Calculated properties

Ca₂Cs₃F₃H₄ (space group I4/mmm); HSE06; calculated bandgap: 4.8 eV